r²SCAN+rVV10 run on clean Si(001) 2×1, reaction GeH4(g) → GeH3* + H* (dissociative adsorption; GeH3 goes to the Ga atom and H to the Si atom) at the two atoms of one dimer (bare Si and bare Ga), 2.36 nm² surface cell finished: TS distance between the Ge and Ga atoms that become bonded = 3.23 Å, TS distance between the H and Si atoms that become bonded = 1.69 Å, TS bond length of the Ge–H bond that is cleaved = 1.85 Å, lower bound on the imaginary mode frequency at the first-order saddle point = 693 cm-1